Computed values

I-modified Cu(111) (1.5 I nm⁻² added to the bare surface), recoil ejection of I from the surface, T = 0 K, cell area A = 0.66 nm², outward recoil ⊥ surface, outermost I bound to 3 substrate Cu atoms
functional: r²SCAN molecular dynamics
remark: this method missed its lab check on differences between elements' cohesive energies
threshold recoil energy Eth: 3.06 eV
recoil threshold energy normalised by the frozen-atom removal energy: 1.06

fluorinated (-111) facet of m-HfO2 carrying 18.3 F per nm², recoil ejection of O from the surface, PKA: O with 4 O–Hf bonds to the surface, depth from topmost atom: 2.94 Å, direction: outward normal, cell: 1.31 nm², temperature: 0 K
functional: r²SCAN molecular dynamics
remark: not checked against measurements; it probably has to squeeze past another atom
threshold recoil energy Eth: 18.6 eV
recoil threshold energy normalised by the frozen-atom removal energy: 1.93

non-crystalline Si2N2O carrying NH2 (1.7 per nm²), OH (3.4 per nm²) and NH (3.4 per nm²), recoil ejection of O from the surface, PKA: O with 2 O–Si bonds to the surface, depth from topmost atom: 2.79 Å, direction: outward normal, cell: 1.18 nm², temperature: 0 K
functional: r²SCAN molecular dynamics
remark: not checked against measurements; it passes close to another atom; a learned potential made the glass
threshold recoil energy Eth: 16.6 eV
recoil threshold energy normalised by the frozen-atom removal energy: 1.74

H/Si(111) (initially one H atop each surface Si) with 2.6 × 10¹⁴ cm⁻² of added HF, recoil ejection of F from the surface, topmost F, bonded to 1 surface Si atom, initial velocity along the outward normal, 1.15 nm² supercell, T = 0 K
functional: r²SCAN molecular dynamics
remark: this method missed its lab check on differences between elements' cohesive energies; may be off, as the trajectory didn't conserve energy well
recoil threshold Eth, F removed as F3Si: 4.79 eV